| Formula | Theory | Remark | log10(k$_f$/s⁻¹) at 200 °C | log10(k$_f$/s⁻¹) at 300 °C | log10(k$_f$/s⁻¹) at 400 °C | log10 k$_b$(300 °C) in s⁻¹, backward reaction |
|---|---|---|---|---|---|---|
| the reaction cyclo[CCCHCHCH]* → CCHCHCHC* on Ru(10-11) | harmonic transition-state theory on rev-vdW-DF2 | this method missed its lab check on barriers; no saddle, as the path falls straight to the products | 6.5 | 7.9 | 8.8 | -1.0 |